Simulation summary

Compound, Symmetry, System, Functional, Remark, Result
WRuCu, I4mm, on the lattice of NbRuCu, r2SCAN+SOC, -, "near-Fermi-level density of states (DOS, window half-width ≈ 0.2 eV) 0.670 states/eV per atom; maximum site-projected spin moment 0.463 μ_B; largest single-atom μ_orb (magnitude) 0.035 μ_B"
FeSi, Pm-3m, -, r2SCAN+SOC, -, "near-Fermi-level density of states (DOS, window half-width ≈ 0.2 eV) 0.331 states/eV per atom"
ZrSn5Ga2O2, Amm2, -, r²SCAN, doubtful, "near-Fermi-level density of states (DOS, window half-width ≈ 0.2 eV) 0.314 states/eV per atom"
Sr2AuIn, Amm2, -, GGA-PBEsol, -, "near-Fermi-level density of states (DOS, window half-width ≈ 0.2 eV) 0.790 states/eV per atom; ⟨vF⟩ 3.942 10⁵ m/s; shear modulus (VRH average) 12.48 GPa; Young's modulus E in the Hill approximation 33.25 GPa; Poisson's ratio (Voigt–Reuss–Hill average) 0.332; speed of sound (longitudinal, polycrystalline) 2.779 km/s"